A self-supporting film (orientation (001), thickness 1.11 nm) of NiSi (Pnma) (16 atomic layers thick, terminated on each side by Si 0.59 Å above the next Ni plane before relaxation, ordered top-side N adsorption at 5.9×10¹⁴ atoms/cm²) was studied in RPBE on rescaled r2SCAN geometries (remark: not checked against measurements), where its adsorption energy per N atom relative to ½ N2 (negative = bound, no ZPE) equals 0.26 eV.
A self-supporting film (orientation (110), thickness 1.21 nm) of Rh (Fm-3m) (slab of 9 atomic layers, ordered N adlayer (9.8 atoms/nm²) on the top surface) was studied in RPBE on rescaled r2SCAN geometries (remark: not checked against measurements), where its adsorption energy per N atom relative to ½ N2 (negative = bound, no ZPE) equals 0.32 eV.